compound & case & method & remark & electric quadrupole coupling constant C_Q of the O-17 nucleus [MHz] \\
\hline
reduced-density amorphous InGaZnO$_4$ (ρ = 4.75 g cm⁻³) & O atom (bonded to 2 In and 1 Ga; 3.33 Å from the defect) at interstitial H (charge -1; as a hydroxyl; nearest metals Ga at 2.6 Å, In at 2.9 Å, In at 3.0 Å, Ga at 3.8 Å and Zn at 3.8 Å) & HSE06 on r2SCAN geometries & such values missed their lab check; a learned potential made the glass; metals trap two of the electrons, and in HSE06 such forms are almost never as stable as charge +1 & 4.02 \\